## triclinic Br3 Cl5 Zr2 (P1, triclinic), ε_biax = +1% in the (001) plane
PBE+D3(BJ) results
volume: 29.9 Å3/atom

## trigonal lanthanum yttrium oxide (P3m1, trigonal)
MACE-MPA-0 (machine-learned potential) results
elastic stiffness constant C11: 185.9 GPa
elastic stiffness constant C12: 132.7 GPa
elastic stiffness constant C13: 80.82 GPa
elastic stiffness constant C33: 138.8 GPa
elastic stiffness constant C44: 62.39 GPa